Calculated properties

crystal & space group & theory & remark & result \\
\hline
In$_{7}$P$_{2}$As$_{5}$ & No. 160 & LDA & doubtful: it includes the strain energy of another functional's geometry & formation energy -0.2 eV per atom \\
CaAuAl & No. 189 & PBEsol & - & bulk modulus K 73 GPa \\